First-principles data

crystal; symmetry; system; functional; remark; result
NbN; P-6m2; Au replacing N; r2SCAN meta-GGA; -; "Bader charge on Au -1.00 e; local magnetic moment on Au 0.13 μB; V_rel 18.9 Å^3; minimum Au-Nb distance 2.43 angstrom; minimum Au-N distance 2.95 angstrom"
rhodium (Rh); Fm-3m; (111) cleavage through a layer of substitutional Au on Rh sites, 4.0 Au atoms/nm² (1 per 4 primitive in-plane cells), charge-neutral supercell, cleavage plane between atomic layers 2.19 Å apart, Au in the crystal prior to cleavage; r2SCAN meta-GGA; r2SCAN probably overstates the clean faces' magnetism; "Bader charge on Au -0.24 e; minimum Au-Rh distance 2.687 angstrom; out-of-plane expansion at the sheet 0.10 angstrom"